Simulation summary

Ni3Ge [I4/mmm, tetragonal], (100) surface plane, 9.0 Å thick layer by HSE (remark: doubtful: it includes the strain energy of another functional's geometry) → surface energy γ 1.95 J/m2
Ti4AuGaC2 [P-6m2], (11-20) surface, 7.6 Å film by AM05 → E_vac − EF 3.04 eV
TaW2MoSe8 [Cm] by rVV10 → density of states within about 0.4 eV of the Fermi energy 0.312 states/eV per atom
wurtzite-stannite SnHgAg2Se4, Au(Hg), sublattice concentration 1/4 by HSE → computed largest energy gap near the Fermi level 0.339 eV, computed HOMO-LUMO gap 0.000 eV